{"compound": "amorphous In-Ga-Zn oxide (In:Ga:Zn = 1:2:1)", "system": "Ga atom (bonded to 4 O; 3.00 Å from the defect) at an O vacancy holding one H (charge -1; as H on metal; the missing O was bonded to 1 In, 1 Ga and 1 Zn; nearest metals Zn at 1.7 Å, Ga at 1.9 Å, In at 2.6 Å, Ga at 3.0 Å and Ga at 3.4 Å)", "method": "r2SCAN meta-GGA", "remark": "such values missed their lab check; a learned potential made the glass; it may ionize in a larger cell; metals trap two of the electrons, and in HSE06 such forms are almost never as stable as charge +1", "quadrupole interaction constant C_Q of the ⁷¹Ga nucleus [MHz]": -19.0, "electric-field-gradient (EFG) asymmetry η": 0.79}